Simulation summary

amorphous In-Ga-Zn oxide (In:Ga:Zn = 1:1:2), O atom (bonded to 2 In and 1 Zn; to 2 In and 2 Zn without the defect; 2.80 Å from the defect) at an O vacancy holding two H (charge 0; as two H on metals; the missing O was bonded to 1 In, 1 Ga and 2 Zn; nearest metals In at 1.9 Å, Zn at 2.4 Å, Zn at 2.4 Å, Ga at 2.7 Å and Zn at 3.4 Å) by LAK on r²SCAN geometries (remark: such values missed their lab check; a learned potential made the glass; includes a lasting rearrangement of the glass) => ¹⁷O QCC (C_Q) 3.27 MHz
cubic indium(III) phosphide [No. 216], Co_In by r²SCAN+rVV10 => QTAIM charge of the Co atom with the defect in the +2 charge state 0.37 e, QTAIM charge of the Co atom with the defect in the 0 charge state 0.62 e, QTAIM charge of the Co atom with the defect in the -1 charge state 0.65 e
a bilayer of WSSe (S-W-Se from the bottom) on MoSSe (Se-Mo-S from the bottom) in AbA CaC stacking, sites lettered from the bottom, anions in capitals, strained to a common lattice by rev-vdW-DF2 (remark: not checked against measurements) => valence band edge Ev relative to the vacuum above the top surface -4.746 eV, CBM energy referenced to the top-surface vacuum level -3.772 eV
amorphous ternary oxide containing gallium and zinc in a mole ratio of 5 to 1, O atom (bonded to 2 Ga and 1 Zn at 1.83 to 1.99 Å) (the lower in coupling of 2 such), pristine structure from quench run 2 by HSE06 on r²SCAN geometries (remark: such values missed their lab check; a learned potential made the glass) => ¹⁷O QCC (C_Q) 4.44 MHz
a-Al₂O₃ with an OH site density of 7.2 sites/nm², reaction MoOF4 → MoOF3* + F* (with one of the surface's OH pulled off it and onto the Mo), 1.11 nm² supercell by optB88-vdW//r²SCAN+rVV10 (remark: r2SCAN+rVV10 missed its lab check on barriers; one patch of a glass that a learned potential made; the slab has a lower form) => energy of the transition state with respect to the separated reactants -0.54 eV
AlSb model cluster Al(OH)₂(H₂O)-SbH₂ at the second transition state of its aluminum–antimony bond scission by HCl in aqueous medium, 3 further explicit waters, etchant at 1 mol/L, its parts already together, a path on which the metal first binds the new group; at this point: Al-Sb breaks by ωB97M-V/SMD//B3LYP-D4 => Al(central)–Sb(leaving) Wiberg index 0.22, intrinsic atomic orbital (IAO) charge on the Al center 1.35 e, IAO charge on the leaving Sb -0.49 e
bare Pt(111) surface relative to amorphous SiO₂ with 4.1 OH nm⁻², initial uptake of HfCl4 after the inhibitor acetic acid (100 Pa; a layer with a one-molecule gap in each cell wherever it stays), precursor supplied at 10 Pa by transition-state theory on r²SCAN+rVV10 (no better than guessing on published processes) (remark: this method missed its lab check on sticking probabilities; first steps on ideal surfaces, not a film's selectivity; one patch of a glass that a learned potential made; the limits are for a further step that takes 1 s or no time; the slab has a lower form; this approach missed its lab check on selectivity; uptake on Pt(111) is rough; uptake on SiO2 may be too low) => lower limit of log10 of the uptake-rate ratio Pt(111)/SiO₂ at 250 °C -2.1, upper limit of the log10 uptake-rate ratio Pt(111)/SiO₂ at 250 °C 0.2
C₂H₄ adsorbed on IrSi(011) with Si termination (axes b < a < c), surface cell area 1.57 nm² by rev-vdW-DF2 (remark: lies above a mixture of thinner and denser layers in rev-vdW-DF2) => φ (coverage 1.9 nm⁻²) 4.55 eV, mean Bader charge per adsorbate at 1.9 per nm² -0.73 e, φ (coverage 2.5 nm⁻²) 4.46 eV, mean Bader charge per adsorbate at 2.5 per nm² -0.74 e, φ (coverage 3.8 nm⁻²) 4.29 eV, mean Bader charge per adsorbate at 3.8 per nm² -0.73 e